Calculated properties

When a Nb atom (bonded to 5 Cl, and to O of the surface) of intact adsorbed NbCl5 on amorphous HfO2 with 6.7 OH per nm² (coverage 0.84 per nm²) is calculated with PBEsol ΔSCF on r2SCAN+rVV10 geometries (remark: its lab check passed, but had no case like this; one small patch, and a learned potential made the glass; its calibration, in a metal, may not carry over; a bond of the surface opens; less sure, as electrons probably drifted into a level that the hole pulls down; less sure for a transition metal in a compound), the Nb 3d5/2 binding energy (referenced to the vacuum level of the adsorbate-free surface, calibrated to one measured line) is 211.43 eV.